{"compound": "(100) CuAlSe₂ surface", "space_group": "P4₂/m", "system": "terminated by half a plane of Cu over Se, from the bulk band edges", "method": "r2SCAN+rVV10", "E_vac − E_CBM [eV]": 3.28}
{"compound": "(100) Sr₂ZnAsP surface", "space_group": "Cmc2₁", "system": "terminated by Sr₂ZnAsP over Sr₂ZnAsP, from the bulk band edges", "method": "HSE", "E_vac − E_CBM [eV]": 2.49}
{"compound": "(112̄0) Na₂TiF₆ surface", "space_group": "P321", "system": "terminated by Na over Na₂F₄, from the bulk band edges", "method": "r²SCAN", "E_vac − E_CBM [eV]": 2.97}
{"compound": "(001) BaAu₂O₄ surface", "space_group": "I4₁/a", "system": "terminated by half a plane of Au over 2 O, from the bulk band edges", "method": "HSE", "E_vac − E_CBM [eV]": 3.40}
{"compound": "(001) La₂ScCrS₆ surface", "space_group": "P2₁/c", "system": "terminated by half a plane of La₂S₂ over 2 S, ScCr, 2 S and La₂S₂, from the bulk band edges", "method": "r²SCAN", "E_vac − E_CBM [eV]": 3.55}
{"compound": "AgZn2AlSe4", "space_group": "I-42m", "system": "(101) surface, ending in half a plane of Ag over Se, from the bulk band edges", "method": "HSE", "E_vac − E_CBM [eV]": 4.00}
{"compound": "(001) Cs₂KCoF₆ surface", "space_group": "Immm", "system": "terminated by half a plane of Cs over F, from the bulk band edges", "method": "HSE", "E_vac − E_CBM [eV]": 2.74}
{"compound": "(101̄) Ba₂Cu₂HfSe₅ surface", "space_group": "C2/m", "system": "terminated by Cu over Se, from the bulk band edges", "method": "r2SCAN+rVV10", "E_vac − E_CBM [eV]": 4.42}
{"compound": "(001) LiBS₂O₈ surface", "space_group": "Pc", "system": "terminated by half a plane of O over O, half a plane of O and S, from the bulk band edges", "method": "HSE", "E_vac − E_CBM [eV]": 2.37}
{"compound": "(100) Gd₂OSe₂ surface", "space_group": "Pnma", "system": "terminated by Se over Gd, from the bulk band edges", "method": "HSE", "E_vac − E_CBM [eV]": 3.01}
{"compound": "MgZnZrO4", "space_group": "Imma", "system": "(110) surface, ending in half a plane of Zn over MgZrO4, from the bulk band edges", "method": "r²SCAN", "E_vac − E_CBM [eV]": 2.18}
{"compound": "(110) vacancy-ordered double perovskite Cs₂SnCl₆ surface", "system": "terminated by 2 Cl over Cs₂SnCl₂, from the bulk band edges", "method": "r2SCAN+rVV10", "E_vac − E_CBM [eV]": 4.59}
{"compound": "Ca2Ge", "space_group": "Pnma", "system": "(101) surface, ending in CaGe over Ca, from the bulk band edges", "method": "HSE", "E_vac − E_CBM [eV]": 2.46}
{"compound": "CuInTe2", "space_group": "I-42d", "system": "(101) surface, ending in Te over In, from the bulk band edges", "method": "HSE", "E_vac − E_CBM [eV]": 4.16}
{"compound": "(011̄1) A-type Y₂O₃ surface", "system": "terminated by O over Y, from the bulk band edges", "method": "HSE", "E_vac − E_CBM [eV]": 0.60, "observed": "Y2O3 (Ia-3): electron affinity 1.84 eV"}
{"compound": "NaGdSe2", "space_group": "R-3m", "system": "(10-11) surface, ending in half a plane of Na over Se, from the bulk band edges", "method": "r2SCAN+rVV10", "E_vac − E_CBM [eV]": 2.98}
{"compound": "(100) HgCd₂Te₂Se surface", "space_group": "Cmc2₁", "system": "terminated by Te over Cd, from the bulk band edges", "method": "HSE", "E_vac − E_CBM [eV]": 4.59}
{"compound": "(010) Y₃BiO₇ surface", "space_group": "P1̄", "system": "terminated by O over O and 2 O, from the bulk band edges", "method": "HSE", "E_vac − E_CBM [eV]": 3.90}
{"compound": "(111) ZnSO₄ surface", "space_group": "Cmcm", "system": "terminated by half a plane of Zn over O, from the bulk band edges", "method": "r²SCAN", "E_vac − E_CBM [eV]": 3.71}
{"compound": "C2H6N4O4PRb", "space_group": "Fdd2", "system": "(110) surface, ending in H over O (out of O2H2), N, C (out of CH), H, H (out of CH), H, ON, OH2 (out of O2H2), 2 N and O, from the bulk band edges", "method": "r2SCAN+rVV10", "E_vac − E_CBM [eV]": 0.93}
{"compound": "(100) CrF₅ surface", "space_group": "Pbcm", "system": "terminated by F over F and Cr, from the bulk band edges", "method": "HSE", "E_vac − E_CBM [eV]": 7.86}
{"compound": "BiMnO(PO₄)", "space_group": "P2₁/c", "system": "(010) slab, terminated by O over O, from the bulk band edges", "method": "HSE", "E_vac − E_CBM [eV]": 3.22}
{"compound": "(001) SrP₇ surface", "space_group": "P2₁/c", "system": "terminated by P over Sr, from the bulk band edges", "method": "HSE", "E_vac − E_CBM [eV]": 3.07}
{"compound": "(110) thiospinel CoRh₂S₄ surface", "space_group": "Fd3̄m", "system": "terminated by CoRhS₂ over S, from the bulk band edges", "method": "HSE", "E_vac − E_CBM [eV]": 4.83}
{"compound": "(103) ordered GeSe₀.₂₅S₀.₇₅ surface", "space_group": "Pm", "system": "terminated by Ge over 2 S, from the bulk band edges", "method": "HSE", "E_vac − E_CBM [eV]": 3.81}
{"compound": "(010) GaAlSe₃ surface", "space_group": "Cc", "system": "terminated by half a plane of Ga₂Se₂ over AlSe₂, from the bulk band edges", "method": "HSE", "E_vac − E_CBM [eV]": 4.16}
{"compound": "MnMoTeO6", "space_group": "P21212", "system": "(001) surface, ending in 2 O over Mo, from the bulk band edges", "method": "HSE", "E_vac − E_CBM [eV]": 4.63}
{"compound": "smithsonite (ZnCO3)", "space_group": "R-3c", "system": "(10-14) surface, ending in O over ZnCO, from the bulk band edges", "method": "HSE", "E_vac − E_CBM [eV]": 2.47}
{"compound": "(0001) ε-GaSe surface", "system": "terminated by Se over Ga, from the bulk band edges", "method": "r2SCAN+rVV10", "E_vac − E_CBM [eV]": 3.85, "observed": "GaSe (phase not stated): electron affinity 3.35 eV"}
{"compound": "(100) ordered Ga₀.₂Al₀.₈P surface", "space_group": "Imm2", "system": "terminated by GaAl₄P₅ over GaAl₄P₅, from the bulk band edges", "method": "r²SCAN", "E_vac − E_CBM [eV]": 3.96}
{"compound": "(112̄0) BaZnMnF₆ surface", "space_group": "P312", "system": "terminated by F over F and F, from the bulk band edges", "method": "HSE", "E_vac − E_CBM [eV]": 1.88}
{"compound": "(100) ordered Ba₂SiTe₂.₅Se₁.₅ surface", "space_group": "P1", "system": "terminated by Se (out of TeSe) over Ba₂SiTe₂ and 2 Se, from the bulk band edges", "method": "r2SCAN+rVV10", "E_vac − E_CBM [eV]": 3.54}